amorphous Al$_2$O$_3$ film surface with an areal OH density of 7.2/nm², full inhibitor layer of trichloro(propyl)silane (bound by Si(nPr)Cl3 + H* → SiC3H7Cl2* + HCl), 1.11 nm² supercell, coverage of 2.7 molecules/nm² by r²SCAN+rVV10 (remark: one patch of a glass that a learned potential made; the slab has a lower form) -> average silicon–oxygen distance for the bonds that attach the adsorbate to the surface 1.59 Å, average Bader partial charge of the largest surface-bound fragment of a molecule 0.81 e, Δμ per cell vs. the uninhibited surface (positive for positive end outward) -0.05 e Å
alpha-quartz silicon(IV) oxide, B$_{\mathrm{Si}}$ center, charge +1, spin 1, about C2 symmetry, nucleus: Si with 4 O at 1.60 to 1.66 Å, 3.55 Å from the atom with the most spin, mean of 2 alike by HSE06 (remark: a lower, rearranged state exists; HSE06, which gave the structure, may spread the hole too far) -> N↑ − N↓ in the atom's Voronoi cell 0.000 electrons, PAW-sphere p spin population of the atom -0.002 electrons, N$_d$↑ − N$_d$↓ in the atom's PAW sphere 0.002 electrons
TaN [P-6m2], free-standing 1.07 nm diameter [0001] nanowire, 24 atoms per repeat, as Ta12N12 by PBEsol + non-self-consistent spin-orbit coupling on rescaled r²SCAN geometries (remark: functionals differ widely on its moments) -> DOS at E$_F$ 0.635 states/(eV atom)
carborundum [P6$_3$mc, no. 186], 4H, uniaxial tensile stress along [10$\bar{1}$0] by r²SCAN (remark: on a coarse k-mesh that may miss the band edges) -> band-gap energy at the highest point of the r2SCAN stress–strain curve 1.21 eV
the gas-phase dissociative electron attachment e⁻ + IrCp(chd) → Ir(chd) + Cp⁻, chd: 1,3-cyclohexadiene by ωB97M-V//ωB97X-D3(BJ) (remark: not checked against measurements) -> 0 K thermochemical limit for the reaction 3.79 eV
amorphous Si$_3$N$_4$, surface groups: 4.3 NH$_2$/nm² + 4.3 NH/nm², reaction N-H* + Mo(NtBu)2(NMe2)2 → N-Mo(NtBu)2(NMe2)* + HNMe2 (Mo(NtBu)2(NMe2)2 = bis(tert-butylimido)bis(dimethylamido)molybdenum) at a full inhibitor layer of acetic acid (bound by AcOH + NH2* → C2H3O2* + NH3; 4.3 per nm²), simulation cell cross-section 1.16 nm² by HSE06-D3(BJ)//r²SCAN+rVV10 (remark: not checked against measurements; an unconfirmed saddle; its edge-sharing tetrahedra may be unusually reactive; one patch of a glass that a learned potential made; the slab has a lower form) -> transition-state energy relative to the separated reactants 1.43 eV, ΔE$_{TS}$, inhibited minus uninhibited surface, each at its best site 1.93 eV
Ge [Fd-3m], interstitial Li at the 90° Shockley partial, Burgers vector 1/6⟨112⟩, line along ⟨110⟩, glide plane (111), core structure: glide set, with the double-period reconstruction, one defect per 16.1 Å of line by r²SCAN (remark: this method missed its lab check in Si) -> segregation energy to the dislocation for charge state +1, sign chosen so that positive means attraction 0.28 eV
ZrCl2 adsorbed on Si-terminated ZrSi2(021) (axes c < a < b) by RPBE//rev-vdW-DF2 (remark: the same calculation in rev-vdW-DF2 missed its lab check) -> formation energy referenced to solid Zr and gas-phase HCl and H$_2$ -3.80 eV
Au(111) (clean surface), ordered monolayer of the phosphonic acid C18H39O3P (R-PO(OH)2 → RPO3H* + ½ H2, R = octadecyl), molecular coverage 3.43 nm⁻², 1 per periodic cell by r²SCAN+rVV10 on rev-vdW-DF2 geometries (remark: this kind of calculation missed its lab check; such changes were mostly too negative; without the herringbone reconstruction) -> ΔWF upon coating -0.69 eV
perovskite modification of CaTiO$_3$, (001) film at +3% biaxial strain, space group Pmn21, pseudocubic axes a ≤ b by LDA (remark: not checked against measurements) -> unit cell parameter a 3.880 Å, lattice constant b 3.880 Å, unit cell parameter c 3.695 Å, volume per f.u. 55.63 Å3, average bond angle at the anions bridging octahedra 153.0 deg
V_O near the interface of an amorphous Al$_2$O$_3$ layer on bixbyite In$_2$O$_3$(001), 0.1 Å into the bixbyite In2O3 from interface 2, total charge 0, reaction: the O vacancy + H2 → 2 H on its cations by HISS + transition-state theory with a kT/h prefactor (remark: one path at one site in one model; may include a change elsewhere in the stack; more than one step, with one saddle converged; not checked against measurements) -> log10 of the forward rate constant (s⁻¹) from the ZPE-corrected barrier at 125 °C -2.8, log10 of the forward rate constant (s⁻¹) from the ZPE-corrected barrier at 400 °C 3.8, log10 of the backward rate constant in s⁻¹, including ZPE correction, at 125 °C -11.1, log10 of the backward rate constant in s⁻¹, including ZPE correction, at 400 °C -1.0
V_O + 1H defect complex in low-density a-InGaZnO$_4$, ρ = 5.24 g cm⁻³, Zn–H–In bridge in charge state 0, Zn–H 1.75 Å, H–In 1.90 Å, min. H···O separation 2.53 Å by r²SCAN (remark: a learned potential made the glass) -> Bader net charge on hydrogen -0.45 e
an O vacancy in amorphous Ga-Zn oxide (Ga:Zn = 2:1), mean over 18 sites with 2 Ga + 1 Zn around the O site by HSE06 (remark: a learned potential made the glass; not checked against measurements; the RPA puts such levels lower in energy) -> (0/2+) thermodynamic transition level below the conduction band edge 0.48 eV, thermodynamic transition level ε(+2/0) measured downwards from the CBM, after any downhill hop in each charge state 0.38 eV
gas-phase reaction GaMe2(NHiPr) → GaMe2(NH2) + propene by ωB97M-V//PBE0-D3(BJ) (remark: not checked against measurements) -> reaction enthalpy at 298 K 65.0 kJ/mol, Gibbs free energy of reaction at 298 K and 1 bar 11 kJ/mol, Gibbs free energy of reaction at 500 K and 1 bar -27 kJ/mol, Gibbs free energy of reaction at 700 K and 1 bar -66 kJ/mol
(001)-oriented SrTiO$_3$/SrHfO$_3$ perovskite superlattice, 1 and 1 cation planes in turn, stress-free, space group Pc, pseudocubic axes a ≤ b by PBEsol (remark: the same calculation in PBEsol on the r2SCAN+rVV10 structure missed its lab check; its symmetry isn't settled) -> high-frequency dielectric constant along a 5.01, electronic dielectric constant ε$_∞$ along b 5.01, cc component of the high-frequency dielectric tensor ε$_∞$ 5.17
electron-impact fragmentation of GaCl$_2$I gas into the cation GaClI⁺ and the atomic anion Cl⁻ by r²SCAN-D4//ωB97X-D3(BJ) (remark: not checked against measurements) -> 0 K thermochemical limit for the reaction 8.27 eV
polar orthorhombic (Pca21) HfO$_2$ with Nd on 6.25% of the cation sites and compensating vacancies on 1.56% of the O sites, fully relaxed, one Hf$_{30}$Nd$_2$O$_{63}$ SQS, uniform switching through the tetragonal P4_2/nmc structure by r²SCAN+rVV10 (remark: not checked against measurements; the tetragonal structure is distorted) -> ferroelectric switching energy barrier 57.2 meV per formula unit, ΔE(reversed − initial), same dopant site occupancy 36.2 meV per formula unit, half the switched polarization along c 48.6 μC/cm2
amorphous indium zinc oxide with an atomic In:Zn ratio of 1:3, O atom (neighbours Zn at 1.95 Å (which has 4 O), Zn at 2.13 Å (4 O), In at 2.18 Å (5 O), In at 2.30 Å (6 O); 2.21 Å from the defect) at an O vacancy (charge +2; the missing O was bonded to 1 In and 4 Zn; nearest metals Zn at 2.0 Å, Zn at 2.0 Å, In at 2.3 Å, Zn at 2.8 Å and Zn at 2.9 Å) by HSE06 on r²SCAN geometries (remark: such values missed their lab check; a learned potential made the glass) -> ¹⁷O NMR quadrupolar coupling parameter C_Q 2.68 MHz, electric field gradient asymmetry parameter 0.58
Zr$_2$Ga [I4/mcm, no. 140], r2SCAN-optimized geometry by PBEsol + Boltzmann transport with a constant relaxation time (remark: the same calculation in r2SCAN missed its lab check on Hall coefficients for a constant mean free path) -> ordinary low-field Hall coefficient R$_H$ for B ∥ a at 295 K (negative for electrons) 1.21 ×10⁻¹⁰ m³/C, low-field ordinary Hall coeff. (295 K, B ∥ c, n-type negative) 3.83 ×10⁻¹⁰ m³/C, directionally averaged low-field Hall coefficient R$_0$ at T = 295 K 2.08 ×10⁻¹⁰ m³/C
amorphous indium zinc oxide with an atomic In:Zn ratio of 1:1, Zn atom (neighbours O at 2.03, 2.05, 2.06 and 2.08 Å; H at 1.82 Å; nearest metal Zn at 2.97 Å; 1.82 Å from the defect) at interstitial H (charge 0; as H on metal; nearest metals Zn at 1.8 Å, Zn at 1.8 Å, Zn at 2.9 Å, Zn at 3.1 Å and In at 3.6 Å) by r²SCAN (remark: a learned potential made the glass; the isotropic part lacks core polarization; this form is never the stable one in HSE06) -> isotropic part of the ⁶⁷Zn hyperfine interaction -39.7 MHz, smallest-magnitude principal value of the ⁶⁷Zn hyperfine tensor -28.4 MHz, principal ⁶⁷Zn hyperfine coupling constant of intermediate magnitude -37.5 MHz, principal value of A(⁶⁷Zn) with the largest magnitude -53.2 MHz
L21 Ni$_2$NbAl, r2SCAN-optimized geometry by r²SCAN + Boltzmann transport with a constant relaxation time (remark: this method missed its lab check on Hall coefficients for a constant mean free path; the lattice has imaginary phonons at 295 K in one or more functionals) -> weak-field ordinary Hall coefficient at 295 K 1.43 ×10⁻¹⁰ m³/C
w-aluminium nitride, Si$_{\mathrm{i}}$ center by HSE06 (remark: a lower state may be missing; the guest may have taken a host atom's site; this method missed its lab check) -> highest stable charge q 4 e
gaseous AlCl3, partial pressure 10 Pa in 100 Pa of N$_2$ by unimolecular rate theory on ωB97M(2)//PBE0-D3(BJ) (remark: the same calculation in ωB97M-V missed its lab check on main-group rates; faster routes may be missing) -> log10 of the upper limit to the total single-step unimolecular decomposition rate in s⁻¹ at 100 °C -55.0, log10 of the upper limit to the total single-step unimolecular decomposition rate in s⁻¹ at 200 °C -39.3, log10 of the upper limit to the total single-step unimolecular decomposition rate in s⁻¹ at 300 °C -29.6, log10 of the upper limit to the total single-step unimolecular decomposition rate in s⁻¹ at 400 °C -23.4
sinoite (disilicon dinitride oxide), Ti$_{\mathrm{Si}}$ center, charge -2, spin 1, about C1 symmetry, nucleus: O with 1 Si at 1.57 Å and 1 Ti at 1.91 Å, 1.91 Å from the atom with the most spin by PBEsol on HSE06 geometries (remark: this charge is never the stable one; the ground state is unsure) -> Fermi contact hyperfine coupling a$_{iso}$ of ¹⁷O 4.81 MHz, ¹⁷O anisotropic HFCC A$_{aniso}$ (A∥ = A$_{iso}$ + 2A_aniso) 0.57 MHz, ¹⁷O C$_Q$ -2.12 MHz, N↑ − N↓ in the atom's Voronoi cell 0.032 electrons